r2SCAN meta-GGA gives Ca3P2S8 (P-3m1) a formation enthalpy of -1.21 eV/atom.
r2SCAN meta-GGA predicts that Mo2WV2 (C2/m) has a formation enthalpy of -0.12 eV/atom.
r²SCAN+rVV10 gives AuK2SbCl6 (P1) a formation enthalpy of -1.39 eV/atom.
r2SCAN meta-GGA gives Ba7SiO4(BO3)3Br (P63mc) a formation enthalpy of -3.07 eV/atom.
r²SCAN+rVV10 predicts that La3Ba5Te8 (R-3m) has a formation enthalpy of -1.98 eV/atom.
r²SCAN+rVV10 gives NiLa6As2 (P-62m) a formation enthalpy of -0.83 eV/atom.
r²SCAN+rVV10 predicts that BiY5Se4 (C2/m) has a formation enthalpy of -1.84 eV/atom.
r2SCAN meta-GGA gives Na2BeSnAs2 (P3m1) a formation enthalpy of -0.45 eV/atom.